Compound, Space group, Case, Functional, Result
TiSe2, -, "two-dimensional (2D) nanosheet, isotropic in-plane strain of +2%", DFT (PBE), average nearest-neighbor distance 2.579 Å; height difference Δz between the highest and lowest atoms 3.043 Å; shortest Ti–neighbor distance in the first coordination shell 2.579 Å; maximum distance from Ti to its first-shell neighbors 2.579 Å
SnCdTe2, R3m, applied [1-100]–[11-20] shear of +3%, PBE+D3(BJ), average nearest-neighbor distance 2.838 Å; shortest Sn–neighbor distance in the first coordination shell 2.865 Å; maximum distance from Sn to its first-shell neighbors 2.976 Å
NdFeCuSi3, P-6m2, constrained to the NdFeAuSi3 lattice, DFT (PBE), average nearest-neighbor distance 2.601 Å; average Cu-site bond length (6 nearest neighbors) 2.550 Å
CuZn2I6, -, "sheet, on the lattice of CuNi2I6", DFT (PBE), average nearest-neighbor distance 2.703 Å; height difference Δz between the highest and lowest atoms 3.888 Å; average Zn-site bond length (6 nearest neighbors) 2.859 Å
Ga2Al2P3As, Amm2, +5.4% shear strain between [001] and [010], DFT (PBEsol), average nearest-neighbor distance 2.358 Å; shortest As–neighbor distance in the first coordination shell 2.407 Å; maximum distance from As to its first-shell neighbors 2.456 Å
Bi3SbTe6, -, "two-dimensional (2D) nanosheet, isotropic in-plane strain of +0.5%", DFT (PBEsol), average nearest-neighbor distance 3.047 Å; height difference Δz between the highest and lowest atoms 7.449 Å; shortest Sb–neighbor distance in the first coordination shell 2.955 Å; maximum distance from Sb to its first-shell neighbors 3.193 Å
HfGe3O8, P-42m, constrained to the HfSn3O8 lattice, DFT (r2SCAN), average nearest-neighbor distance 1.906 Å; average Ge-site bond length (4 nearest neighbors) 1.905 Å
Pb2SnSe4, Ama2, constrained to the Pb2SnS4 lattice, DFT (PBE), average nearest-neighbor distance 2.678 Å; average distance from the Se site to the atoms in its nearest-neighbour shell 2.557 Å
CdZn2In2O6, R3m, "(11-20) biaxial strain, ε∥ = +1.6%, ε⊥ = 0", DFT (PBEsol), average nearest-neighbor distance 2.063 Å; shortest In–neighbor distance in the first coordination shell 2.010 Å; maximum distance from In to its first-shell neighbors 2.281 Å
In2Al4AsPSb4, P3m1, applied [1-100]–[11-20] shear of +3.38%, DFT (PBE), average nearest-neighbor distance 2.608 Å; shortest As–neighbor distance in the first coordination shell 2.580 Å; maximum distance from As to its first-shell neighbors 2.675 Å
Zr3GeO8, Immm, on the lattice of Sn3GeO8, DFT (PBE), average nearest-neighbor distance 1.981 Å; average Zr-site bond length (6 nearest neighbors) 2.092 Å
In5Sc3N8, Cmm2, "(010) biaxial strain, ε∥ = +1.5%, ε⊥ = 0", DFT (PBEsol), average nearest-neighbor distance 2.140 Å; shortest N–neighbor distance in the first coordination shell 2.108 Å; maximum distance from N to its first-shell neighbors 2.198 Å
Ti7C3N4, I4mm, "+3% biaxial strain in the (001) plane, other dimensions held", DFT (PBEsol), average nearest-neighbor distance 2.113 Å; shortest Ti–neighbor distance in the first coordination shell 2.095 Å; maximum distance from Ti to its first-shell neighbors 2.184 Å
TiNbVN3, Imm2, "+3% uniaxial strain along [100], other dimensions held", DFT (PBE), average nearest-neighbor distance 2.123 Å; shortest Nb–neighbor distance in the first coordination shell 2.144 Å; maximum distance from Nb to its first-shell neighbors 2.237 Å
MgCdSeTe, Pmm2, constrained to the MgZnSeTe lattice, DFT (PBEsol), average nearest-neighbor distance 2.554 Å; average Cd-site bond length (4 nearest neighbors) 2.639 Å
BaSrTi2O6, Cm, applied [100]–[010] shear of +1.5%, DFT (r2SCAN), average nearest-neighbor distance 2.069 Å; shortest O–neighbor distance in the first coordination shell 1.878 Å; maximum distance from O to its first-shell neighbors 2.122 Å